rev-vdW-DF2 gives the reaction CH3CH(CH3)CH3* → CH3CH(CH2)CH3* + H* on Al-terminated D023-ZrAl3(110) a d(C–H) at the transition state for the bond being cleaved of 1.61 Å, a ν_imag of the transition state (magnitude, slab frozen) of 1227 cm-1, a transition-state net Bader charge of the adsorbate of -0.91 e and a zero-point energy contribution to the forward activation barrier of -0.18 eV.